First-principles data

crystal, system, method, remark, shortest Si_ads–N_surf bond distance [angstrom], "shortest N-H···Cl hydrogen bond length, from surface H to acceptor Cl [angstrom]", largest change in d(Si–Cl) from the free to the adsorbed molecule [angstrom]
"SiCl2 adsorption complex on fully NH-terminated TiN(111), the NH sitting in the following N layer positions", "coverage 1.08 per nm², intact", r2SCAN+rVV10, an idealized termination, 1.76, 2.52, 0.134